Calculated properties

[rev-vdW-DF2] loss of one I atom from adsorbed MoI2 to the Mo(110) surface, leaving MoI* and I*, at an oxygen precoverage of 6.2 atoms per nm², simulation cell of 1.12 nm² in the surface plane (remark: the layer rearranges into a higher form than its reference, and a lower one may exist): d(Mo–I) at the transition state for the bond being cleaved = 3.29 Å, transition-state imaginary-mode wavenumber with immobile slab atoms, sign dropped = 32 cm-1, net adsorbate charge at the transition state from Bader analysis = -0.57 e, zero-point energy correction to the forward activation energy = -0.01 eV